DFT results

At the AM05 level, palladium arsenide (Pd₂As) (space group Cmc2₁, orthorhombic) (-1.2% (001) biaxial strain) shows a density of electronic states g(E) within roughly 0.4 eV on either side of the Fermi level of 0.383 states/eV per atom.
According to vdW-DF3-opt2, Au3SbO4 (space group P-43n) has a density of electronic states g(E) within roughly 0.4 eV on either side of the Fermi level of 0.534 states/eV per atom.
According to r2SCAN meta-GGA, intermetallic Zr₆FeCd₅ (space group Immm, orthorhombic) has a density of electronic states g(E) within roughly 0.4 eV on either side of the Fermi level of 0.695 states/eV per atom.
According to GGA-PBEsol, intermetallic Pt₅PdCo₆ (space group Immm, orthorhombic) (under biaxial strain of +2.4% in the (001) plane, other dimensions fixed) has a density of electronic states g(E) within roughly 0.4 eV on either side of the Fermi level of 1.212 states/eV per atom, a spin polarisation near the Fermi level of -62.45 %, a highest spin magnetic moment among all atomic sites of 1.950 Bohr magnetons and a direction-averaged in-plane stress σ_ip (positive for tension) of 11.10 GPa.